Calculated properties

When a (100)-oriented MnPdNiGa surface in #119 (3.8 Å film) is calculated with PET-OMat-S (machine-learned potential), the surface formation energy is 1.4 J/m².
When a Cl-for-Te substitution (ClTe) (next to 3 As and 3 Sn) in Sn<sub>2</sub>As<sub>2</sub>Te<sub>5</sub> in #164 (1 in 20) is calculated with HSEsol (remark: doubtful), the net μ<sub>spin</sub> per cell is 0.500 μB and the maximum site-projected spin moment is 0.040 μB.
We ran HSEsol on neutral Ti on the Mo site (TiMo) (site 1 of 3) in TiMo<sub>3</sub>C<sub>2</sub>N<sub>2</sub> in #156 (32-atom cell) and found that its net μ<sub>spin</sub> per cell is 4.551 μB and its maximum site-projected spin moment is 0.550 μB.
We ran r²SCAN on Mg2GeO4 in R-3 and found that its crystallographic density D<sub>x</sub> is 3.298 g/cm³, its mean nearest-neighbor separation is 1.808 Å, its unit-cell parameter a is 14.23 Å, its unit-cell edge length c is 9.577 Å and its average distance between Mg and its 4 nearest neighbours is 1.956 Å. Experimentally, Mg2GeO4 (olivine, Pnma) has a density of 4.04 g/cm³.
We ran r²SCAN on a (010)-oriented InGa<sub>4</sub>AsSb<sub>4</sub> surface in #8 (4.3 Å film) and found that its E<sub>vac</sub> − E<sub>CBM</sub> is 3.8 eV.
When a (110)-oriented IrAu<sub>8</sub> surface in #139 (6.1 Å film) is calculated with HSE (remark: doubtful: it includes the strain energy of another functional's geometry), the surface formation energy is 1.0 J/m².
When CoFe in #187 is calculated with r²SCAN, the D(E) averaged from about 0.4 eV below to about 0.4 eV above E<sub>F</sub> is 0.979 states/eV per atom, the DOS spin polarization near E<sub>F</sub> is -73.56 % and the maximum site-projected spin moment is 2.757 μB. In the lab, CoFe (Pm-3m) shows an ordered moment of 2.9 μB (for Fe).
We ran r²SCAN+rVV10 on Ca<sub>2</sub>HgI<sub>4</sub> in #166 and found that its mean atomic volume is 40 Å^3/atom.